Q: What does PBEsol give for the In5AsSb4(100) surface in No. 82 (film 15.2 angstroms in thickness)?
A: The specific surface energy is 0.57 J/m2.

Task: estimate the HSE06 result for the (110) surface of Ti4Nb4Rh in I4/mmm (13.6 Å film) (remark: doubtful: it includes the strain energy of another functional's geometry).
Answer: specific surface energy 2.21 J/m2

Task: estimate the PBEsol result for Au(Cd) (site 1 of 2) in Cd3BeTe4 in No. 121 (substitution level 1/15) (remark: doubtful: the moment doesn't fit the electron count, so bands are partly filled on this k-mesh).
Answer: net spin magnetic moment per cell 0.558 Bohr magnetons and highest spin magnetic moment among all atomic sites 0.072 Bohr magnetons

Task: estimate the r2SCAN result for the (11-20) surface of NbPtGe in P-6m2 (6.5 Å film).
Answer: nearest-neighbor distance averaged over all atoms 2.586 Å, slab thickness between the outermost nuclei 4.707 Å and shortest nearest-neighbor distance 2.473 Å

Q: What does HSE06 give for Ru(Rh) in RhKTe2 in No. 164 (substitution level 1/9) (remark: doubtful: it includes the strain energy of another functional's geometry)?
A: The energy of substitution is 1.39 eV.

Q: What does HSE06 give for GaIn6P4As3 in No. 1?
A: The theoretical widest gap in the density of states around EF is 0.965 eV and the theoretical gap between the highest occupied and lowest unoccupied levels is 0.965 eV.

Q: What does B3LYP give for ScY3O6 in No. 148?
A: The theoretical widest gap in the density of states around EF is 6.542 eV and the theoretical gap between the highest occupied and lowest unoccupied levels is 6.542 eV.

Q: What does PBEsol give for Se(Si) in post-perovskite magnesium metasilicate (doped with 25% selenium)?
A: The theoretical widest gap in the density of states around EF is 2.041 eV and the theoretical gap between the highest occupied and lowest unoccupied levels is 2.041 eV.
As measured, undoped MgSiO3 (enstatite, Pbca) has a band gap of 8.8 eV (300 K, normal-incidence specular reflectance).